First-principles data

compound  symmetry  case  functional  result
L12 Fe$_3$Ga  -  -  optB86b-vdW  lowest Γ-point phonon frequency excluding acoustic modes (imaginary reported as negative) 187.9 cm^-1
Sb$_3$Al$_2$P$_3$As$_2$  Imm2, no. 44  -  MACE-MPA-0 (machine-learned potential)  lowest Γ-point phonon frequency excluding acoustic modes (imaginary reported as negative) -40.30 cm^-1
In$_2$Al$_3$As$_3$P$_2$  R3m, no. 160  P = 3 GPa  DFT (PBEsol)  lowest Γ-point phonon frequency excluding acoustic modes (imaginary reported as negative) 38.65 cm^-1; relative permittivity ε$_r$ (electronic contribution, averaged over directions) 9.917; directionally averaged long-wavelength refractive index 3.149; birefringence (n$_e$ − n$_o$) 0.034
TaMo$_3$Ni$_2$  Fmm2, no. 42  -  EAM (force field)  lowest Γ-point phonon frequency excluding acoustic modes (imaginary reported as negative) 118.3 cm^-1